{"compound": "potassium sodium copper arsenide (K₃NaCu₂As₂)", "space_group": "No. 6", "method": "optB88-vdW", "E_f [eV atom⁻¹]": -0.43}